DFT results

Cd3Y4F18 (I-43m, No. 217) | DFT (PBEsol) | density 5.67 g/cm³
WTaCsN4 (112) (I-4, No. 82) | r²SCAN+rVV10 | surface energy 1.53 J/m²
Ga2PtNa (210) (Pnma, No. 62) | r²SCAN+rVV10 | surface energy 0.98 J/m²
Sr8La4Cu3O6N6 (Immm) | r2SCAN meta-GGA | shear modulus 55 GPa | Young's modulus 139 GPa